SiC (4H polytype, (000-1) surface, each top C singly F-terminated), etch step (*Si)3CF + H(g) → (*Si)2CHF + *Si• (H• breaking the C-Si back bond, from the C side), A_cell = 0.98 nm² | RPBE//r²SCAN+rVV10 (remark: not checked against measurements; on the hexagonally stacked one of this polytype's two terraces) | adsorption energy ΔE_ads of the unreacted species (more negative = more strongly bound) 0.03 eV | reaction energy ΔEr (product relative to isolated reactants) 0.13 eV | reaction energy at the most favourable site found (product relative to separated reactants) -0.14 eV
HfCp(NMe2)3 adsorbed on bare monoclinic HfO2(001), coverage 0.95 × 10¹⁴ cm⁻², molecular state | r²SCAN+rVV10 (remark: not checked against measurements; partly dissociated, with a bond stretched by over 18%; the surface is metastable, as it has a lower form; a bond of the surface opens) | Ead (negative values indicate attraction to the surface) -4.12 eV
zinc-blende gallium(III) antimonide, nickel incorporated on the gallium sublattice, spin magnetic moments of 2 and 1 μB in charge states -1 and -2, respectively | r2SCAN meta-GGA (remark: one charge would lose its carrier to a band) | generalised configuration coordinate offset ΔQ between the -1 and -2 charge states 2.71 amu^½ Å | peak atomic displacement for the -1/-2 charge-state pair 0.11 Å
rutile tin(IV) oxide, osmium incorporated on the tin sublattice, charge +1, spin 3/2, about D2h symmetry, nucleus: Os with 6 O at 1.96 to 1.98 Å, part of the defect and with the most spin | HSE06 hybrid DFT | N↑ − N↓ in the atom's Voronoi cell 2.120 electrons | integrated s spin density inside the atomic PAW sphere 0.121 electrons | p-projected spin magnetization within the atom's PAW sphere 0.016 electrons | atomic d spin population ρd (PAW sphere) 2.136 electrons | f component of the site's PAW-sphere spin magnetisation -0.020 electrons
Ag at the Σ7 (321)[-111] symmetric tilt grain boundary in fcc Rh, one solute atom per 0.81 nm² | RPBE (remark: only its sign in r2SCAN was checked against measurements) | solute-induced change in the work of separation per solute atom in the Rice-Wang model, solute staying where cleavage leaves it (negative = embrittling) -0.74 eV
the reaction Si2H6* + Cl* → SiH3SiH2* + HCl* on Si-terminated TiSi(210) (axes b < c < a) | optB88-vdW//rev-vdW-DF2 (remark: the same calculation in rev-vdW-DF2 missed its lab check; an adsorbate has partly split; only an estimate, as no saddle converged) | ΔE‡ from the separately adsorbed reactants 1.32 eV
(10-10) α-quartz SiO2 bearing 7.6 vicinal OH groups per nm², etch step (*O)3Si(OH) + HF(g) + NH3(g) → (*O)3SiF + H2O(g) + NH3(g) (HF replacing OH, with NH3 as the proton's relay), A_cell = 1.31 nm² | HSE06-D3(BJ)//r²SCAN+rVV10 with a CCSD(T) cluster correction (remark: r2SCAN+rVV10 missed its lab check on barriers; a higher saddle may lie on the way; the saddle covers only a later part of the step) | ΔETS vs. isolated reactants -0.29 eV
the transition state for diffusion of C into the stepped Ru(10-15) surface, 1.0 C atoms/nm², between its most stable site on the surface and that up to 2.15 Å deep | rev-vdW-DF2 | largest atomic displacement in the host lattice 0.73 Å | host-lattice distortion energy E_dist 1.34 eV